Calculated properties

Q: What does RPBE-D3//r2SCAN+rVV10 give for W(CO)₆ adsorbed on amorphous Si₃N₄ with 4.3 NH₂ and 4.3 NH per nm² (coverage 0.86 per nm², reacted: 1 of its C on 1 N, 1 of its O on 1 Si, inserted into a surface bond, and in the surface 1 Si-N bond opened) (remark: not checked against measurements; one small patch, and a learned potential made the glass; the surface is metastable, as it has a lower form; other products may be lower)?
A: The adsorption energy of the reacted state relative to the gas-phase molecule (negative if exothermic) is -0.90 eV.

Task: estimate the RPBE-D3//r2SCAN+rVV10 result for Si(100)-(2×1) with one H on each dimer atom and adsorbed NF₃ (coverage 0.85 per nm², reacted: split into NF (on Si) and 2 × F (on Si), 2 F-N bonds opened) (remark: not checked against measurements; other products may be lower).
Answer: adsorption energy of the reacted state relative to the gas-phase molecule (negative if exothermic) -6.22 eV

Q: What does rev-vdW-DF2 give for SiH₂Cl₂ adsorbed on the Ru(0001)(2×2)-O surface with O in hcp hollows at 1/4 ML (coverage 0.99 per nm², reacted: split into SiHCl (on O and Ru), H (on Ru) and Cl (on Ru), 1 Si-H and 1 Si-Cl bonds opened) (remark: not checked against measurements; other products may be lower)?
A: The adsorption energy of the reacted state relative to the gas-phase molecule (negative if exothermic) is -2.42 eV.

Task: estimate the RPBE-D3//r2SCAN+rVV10 result for H2O2 adsorbed on hydroxylated monoclinic ZrO2(-111), with 4.5 bridging OH per nm² (coverage 0.75 per nm², reacted: split into O2H (on Zr) and H (on O), 1 O-H bond opened) (remark: not checked against measurements; other products may be lower).
Answer: adsorption energy of the reacted state relative to the gas-phase molecule (negative if exothermic) -1.14 eV